Simulation summary

We ran r2SCAN+rVV10//rev-vdW-DF2 on scission of a ring bond in cyclo[CCHCHCHCH]*, yielding CHCHCHCHC*, on Rh(111) (remark: the same calculation in rev-vdW-DF2 missed its lab check; the slab's lower magnetic state isn't used) and found that its intrinsic activation energy of the surface step, from the adsorbed reactant is 0.87 eV. When the elementary step SiF2CH3* + * → CH3* + SiF2* on Si-terminated NbSi2(10-12) is calculated with optB88-vdW//rev-vdW-DF2 (remark: the same calculation in rev-vdW-DF2 missed its lab check), the intrinsic activation energy of the surface step, from the adsorbed reactant is 0.96 eV.